Calculated properties

## CoZn2Sb2O8 [C2/c]
r²SCAN results
total magnetic moment per atom: 0.23 μB/atom

## KSbCrO3 [Imm2]
HSE results
total magnetic moment per atom: 0.58 μB/atom

## Fe3Co4Ni2Si3 [P-3m1]
WC results
total magnetic moment per atom: 1.10 μB/atom

## Mn-Fe-Ni compound MnFe3Ni4 [I4/mmm], under uniaxial strain of +1.5% in the [001] direction, other dimensions fixed
GGA-PBE results
total magnetic moment per atom: 1.69 μB/atom

## strontium ruthenium tin oxide (Sr2RuSnO6) [I4/m]
vdW-DF-C09 results
total magnetic moment per atom: 0.20 μB/atom

## Fe-Co-Ni compound FeCo2Ni [P4/mmm]
r²SCAN results
total magnetic moment per atom: 1.78 μB/atom

## SrTi2HfO6 [R32], at 1.5 GPa
r²SCAN results
total magnetic moment per atom: 0.19 μB/atom

## copper nickel rhodium fluoride (CuNiRh2F12) [P-1]
HSEsol results
total magnetic moment per atom: 0.31 μB/atom